Computed values

r2SCAN with independent particles and HSE06's gap gives tetragonal CsLuO2 [I-42d, No. 122] (gap: HSE06, wavelength: 589, thickness: 500) an ion-clamped dielectric constant within the independent-particle approximation (IPA) of 3.17.

PBEsol, harmonic gives rhombohedral CoPtO2 (platinum cobaltate) [R-3m, No. 166] (element: Pt) a PBEsol rms displacement of Pt along one axis at 298 K of 0.053 Å.

r2SCAN+rVV10 gives rhombohedral CdFr4P2 [R-3m, No. 166] (temperature: 300) a four-phonon (4ph) share of scattering among the phonons responsible for heat transport at 300 K from the Peierls–Boltzmann equation in r2SCAN of 15 % and a phonon mean-free-path at a normalised accumulated thermal conductivity of 0.5 at 300 K (Peierls–Boltzmann equation, r²SCAN) of 13.2 nm.

r2SCAN meta-GGA gives orthorhombic PdSr [Cmcm, No. 63] a flat-surface solar absorptance of 49 %, a quasi-static Q_LSPR (−ε_1/ε_2) at 633 nm of 0.10, a R(633 nm) of 46 %, a daylight transmittance at a film thickness of 10 nm of 39 %, a ΔR between polarizations at 633 nm of 17 points and an ω_p,mid/ω_p,max (principal values) of 0.81.